{"formula": "cubic SrPbAlTaO6", "sg": "F-43m, No. 216", "xc": "DFT (r2SCAN)", "net moment [μB/atom]": 0.00}
{"formula": "tetragonal HfTaC2", "sg": "I41/amd, No. 141", "xc": "DFT (r2SCAN)", "net moment [μB/atom]": 0.00}
{"formula": "rhombohedral Ni15Zn12Al2As2", "sg": "R-3m, No. 166", "xc": "DFT (r2SCAN)", "remark": "the magnetic order is undecided", "net moment [μB/atom]": 0.06}
{"formula": "Ge3Te2O12", "sg": "R-3", "xc": "hybrid DFT (HSE06)", "net moment [μB/atom]": 0.00}